| Formula | Space group | System | Functional | Remark | Result |
|---|---|---|---|---|---|
| α-cristobalite SiO2(101) with 4.9 single silanols per nm² | - | etch step (*O)3SiBr + H2O(g) → (*O)3Si(OH) + HBr(g) (H2O replacing Br), 1.63 nm² cell | HSE06-D3(BJ)//r2SCAN+rVV10 with a CCSD(T) cluster correction | r2SCAN+rVV10 missed its lab check on barriers; a higher saddle may lie on the way | energy barrier from the adsorbed reactants to the transition state 1.10 eV; relative TS energy (separated reactants = 0) 0.51 eV; ΔE‡_rev (adsorbed products → TS) 1.06 eV |
| low-density amorphous structure of InGaZnO4 at 5.24 grams per cubic centimetre | - | 12 non-hydroxyl O atoms (those within 4 Å of the defect) at interstitial H (charge +1; as a hydroxyl; nearest metals Zn at 2.5 Å, Zn at 2.5 Å, In at 2.8 Å, In at 2.8 Å and Ga at 2.9 Å) | r2SCAN | not checked against measurements; a learned potential made the glass; includes a lasting rearrangement of the glass; without the cell's charged background, about 0.2 eV higher per unit of positive charge | initial-state contribution to the mean oxygen 1s binding-energy shift from the same atoms in the absence of the defect 0.04 eV |
| amorphous In-Ga oxide (In:Ga = 1:2) | - | O atom (bonded to 2 In and 2 Ga; 3.62 Å from the defect) at interstitial H (charge +1; as a hydroxyl; nearest metals Ga at 2.3 Å, In at 2.5 Å, Ga at 2.7 Å, Ga at 2.8 Å and In at 3.1 Å) | r2SCAN | such values missed their lab check; a learned potential made the glass | electric quadrupole coupling constant C_Q of the O-17 nucleus 2.57 MHz; EFG asymmetry parameter η 0.76 |
| N3≡Si• dangling bond near the Si3N4/GaN polar-face interfaces | - | 1.0 Å into the amorphous Si3N4 from interface 2, the N face, (000-1), of GaN against Si3N4, total charge 0, reaction: Si-H + HF → Si-F + H2 | r2SCAN | one path at one site in one model; only H's modes are counted; not checked against measurements | ZPE correction to the forward barrier (H) -0.087 eV; zero-point energy correction to the forward activation energy, with deuterium -0.062 eV; zero-point energy correction to the reverse barrier for hydrogen -0.033 eV; ΔZPE‡_rev (D) -0.023 eV; zero-point energy correction to the reaction energy, with hydrogen -0.055 eV; difference in zero-point energy between products and reactants, with deuterium -0.039 eV |
| bare Ru(0001) surface | - | reaction Hf(NMe2)4 → C8H23HfN4* + H* (by C-H scission; Hf(NMe2)4 = tetrakis(dimethylamido)hafnium) at a full inhibitor layer of hexamethyldisilazane (bound by SiMe3(NHSiMe3) → Si2C6H18N* + ½ H2; 1.9 per nm²), less one molecule per cell,, 1.57 nm² surface unit cell, gas-phase pressure of 10 Pa | transition-state theory on optB88-vdW//r2SCAN+rVV10 | not checked against measurements; other bonds change too; with estimated vibrations | lg(r_net / s⁻¹) per site, competing pathways excluded, T = 150 °C 4.1; lg(r_net / s⁻¹) per site, competing pathways excluded, T = 250 °C 4.1; lg(r_net / s⁻¹) per site, competing pathways excluded, T = 350 °C 4.0 |
| the reaction AlH(N(CH3)3)* → Al(N(CH3)3)* + H* on Cu(111) | - | - | harmonic transition-state theory on optB88-vdW//rev-vdW-DF2 | the same calculation in rev-vdW-DF2 missed its lab check on barriers | log10 of the rate constant of the forward reaction in s⁻¹ at 200 °C 9.0; log10 of the rate constant of the forward reaction in s⁻¹ at 300 °C 9.7; log10 of the rate constant of the forward reaction in s⁻¹ at 400 °C 10.1; base-10 logarithm of the per-site reverse rate constant in s⁻¹ at 300 °C and unit coverages 11.6 |
| splitting of (CH3)2NNH2* into N(CH3)2* and NH2* on the (111) face of rhodium with preadsorbed nitrogen at 6.0 × 10¹⁴ cm⁻² | - | periodic surface cell of 1.01 square nanometres | rev-vdW-DF2 | this method missed its lab check on clean surfaces' barriers; the layer has a lower arrangement that the search missed; the layer rearranges into a higher form than its reference, and a lower one may exist | intrinsic activation energy of the surface step, from the adsorbed reactant 0.72 eV; Ea,rev (from separately adsorbed products) 1.07 eV; change in transition-state energy from the clean surface, with both energies relative to the gas 0.30 eV |
| otherwise H-terminated Si(001)-(2×1) | - | reaction C2H4(g) → C2H4* (addition to dangling bonds; one C atom bonds to each site) at the two atoms of one dimer (bare Si and bare Si), 2.36 nm² simulation cell | transition-state theory on r2SCAN+rVV10 | this method missed its lab check on barriers | log10(rate/s⁻¹) per free site from the gas at 1 Torr, 800 °C 4.4; log10(rate/s⁻¹) per free site from the gas at 1 Torr, 1000 °C 4.1; log10[k(400 °C)/s⁻¹], starting from the adsorbed state 11.8; log10[k(600 °C)/s⁻¹], starting from the adsorbed state 11.9; log10[k(800 °C)/s⁻¹], starting from the adsorbed state 12.0; log10[k(1000 °C)/s⁻¹], starting from the adsorbed state 12.0 |
| one Br atom on free-standing graphene with a six-atom hole (one ring) whose 6 rim atoms are replaced by O | - | at the transition state for passing through | r2SCAN+rVV10 | within the noise | harmonic wavenumber of the guest with the sheet held still (3rd highest mode, negative if imaginary) -65 cm-1 |
| Ta at the Σ9 symmetric tilt GB in bcc Mo with boundary plane (221) and tilt axis [1-10] | - | Mo-site substitution, solute areal density 3.36 nm⁻² | r2SCAN + Landauer transport | this method missed its lab check on pure metals' clean boundaries; may not be converged | ΔRA relative to the clean boundary -0.174 fΩ m²; areal resistance 0.720 fΩ m²; average electron reflection coefficient 46.3 %; specific Landauer conductance (per unit area) 0.6432 ×10¹⁵ S/m² |
| diamond (C) | - | Ag_C | DD-RSH-CAM | - | zero-phonon line for hole capture in charge state -1 3.58 eV; Franck–Condon shift for hole capture at charge -1 0.14 eV; mean phonon energy Eph for capture of a hole by the -1 charge state 105 meV; lower limit on the Huang–Rhys factor for hole capture by a center of charge -1 1.3; classical hole capture barrier from the configuration coordinate diagram (initial charge -1) 21.46 eV; PL peak position for radiative hole capture by the -1 charge state 3.44 eV |
| AlRu | Pm-3m | one-dimensional strain normal to (100), laterally clamped | r2SCAN | run without spin, though a magnetic state lies lower at the highest stress; past the first instability in r2SCAN | minimum eigenvalue of the acoustic tensor at 18% tensile strain 45.5 GPa; minimum eigenvalue of the acoustic tensor at 21% tensile strain 13.0 GPa |